Computed values

Formula	Symmetry	Method	Result
tetragonal MnPd3	I4/mmm	r2SCAN	mean net atomic charge of Mn from Bader analysis 0.97 e; mean net atomic charge of Pd from Bader analysis -0.32 e
orthorhombic ZrIrGa4	Cmcm	r2SCAN	mean net atomic charge of Zr from Bader analysis 1.56 e; mean net atomic charge of Ir from Bader analysis -1.61 e; mean net atomic charge of Ga from Bader analysis 0.01 e
YSc2Ru2	P4/mbm	r2SCAN	mean net atomic charge of Y from Bader analysis 1.26 e; mean net atomic charge of Sc from Bader analysis 1.45 e; mean net atomic charge of Ru from Bader analysis -2.08 e
triclinic C14H17N3S	P-1	r2SCAN+rVV10	mean net atomic charge of C from Bader analysis 0.17 e; mean net atomic charge of H from Bader analysis 0.09 e; mean net atomic charge of N from Bader analysis -1.30 e; mean net atomic charge of S from Bader analysis -0.05 e
rhombohedral ordered Ba0.5Sr0.5RuO4	R-3	r2SCAN	mean net atomic charge of Ba from Bader analysis 1.68 e; mean net atomic charge of Sr from Bader analysis 1.70 e; mean net atomic charge of Ru from Bader analysis 2.06 e; mean net atomic charge of O from Bader analysis -0.94 e
B2 strontium sulfide	-	r2SCAN	mean net atomic charge of Sr from Bader analysis 1.51 e; mean net atomic charge of S from Bader analysis -1.51 e
triclinic Mg3Mn3O4(BO3)2	P1	r2SCAN+U	mean net atomic charge of Mg from Bader analysis 1.76 e; mean net atomic charge of Mn from Bader analysis 1.72 e; mean net atomic charge of B from Bader analysis 2.41 e; mean net atomic charge of O from Bader analysis -1.53 e
PrCuIn	P-62m	r2SCAN	mean net atomic charge of Pr from Bader analysis 1.35 e; mean net atomic charge of Cu from Bader analysis -0.88 e; mean net atomic charge of In from Bader analysis -0.47 e
BaAuAl3	Cmcm	r2SCAN	mean net atomic charge of Ba from Bader analysis 1.19 e; mean net atomic charge of Au from Bader analysis -2.36 e; mean net atomic charge of Al from Bader analysis 0.39 e
trigonal TlCuMn2Cl8	P-3	r2SCAN+U+rVV10	mean net atomic charge of Tl from Bader analysis 0.80 e; mean net atomic charge of Cu from Bader analysis 1.10 e; mean net atomic charge of Mn from Bader analysis 1.44 e; mean net atomic charge of Cl from Bader analysis -0.60 e
tetragonal VCo3In2	P4/mmm	r2SCAN	mean net atomic charge of V from Bader analysis 1.01 e; mean net atomic charge of Co from Bader analysis -0.50 e; mean net atomic charge of In from Bader analysis 0.24 e
rhombohedral samarium oxyfluoride	-	r2SCAN	mean net atomic charge of Sm from Bader analysis 2.26 e; mean net atomic charge of O from Bader analysis -1.41 e; mean net atomic charge of F from Bader analysis -0.85 e